tetragonal Pt5GaBi (P4/mmm), Pb atom occupying a Bi lattice site, 1 of 4 replaced; r2SCAN meta-GGA; length of lattice vector a 3.963 Å; c-axis lattice parameter 7.761 Å; average distance from the dopant site to its 8 nearest neighbors 2.806 Å; volume change per atom -0.233 %
tetragonal Ba2AuGa3Al4 (P-4m2); r2SCAN meta-GGA; length of lattice vector a 4.543 Å; c-axis lattice parameter 11.00 Å
ScIn2Ga3N6 (P3m1), Pb substituting for Ga (site 2 of 3), 8.33% Pb; r2SCAN meta-GGA; length of lattice vector a 3.389 Å; c-axis lattice parameter 16.39 Å; average distance from the dopant site to its 4 nearest neighbors 2.244 Å; volume change per atom 2.350 %
Ti3NiS6 (P-31c), Co substituting for Ni, 1 in 4; r2SCAN meta-GGA; length of lattice vector a 5.872 Å; c-axis lattice parameter 11.26 Å; average distance from the dopant site to its 6 nearest neighbors 2.329 Å; volume change per atom -0.651 %